DFT results

Within r²SCAN molecular dynamics, a recoiling In atom in InGaAs2 (single 10.9 eV PKA trajectory in CuAu-ordered zinc blende, 144-atom cell, T = 0 K, struck atom bonded to 4 As, kicked about 3° off [111] and 2° from the nearest bond, line passing 0.1 Å from the As atom 2.6 Å ahead) is found to have a closest Ga-In approach in the cell of 2.45 Å and a closest In-In approach in the cell of 2.76 Å.